First-principles data

NaCaYF₆ (P3), neutral interstitial hydrogen atom (Hᵢ), 27-site supercell, all Δμ = 0 relative to the elemental phases / DFT (r2SCAN) (remark: doubtful: it includes the strain energy of another functional's geometry) / energy of formation: 2.8 eV
Ca2VO3 (C2/m), neutral O vacancy (next to 3 Ca and 3 V), 48-atom cell, from the pure elements / DFT (r2SCAN) / energy of formation: 6.4 eV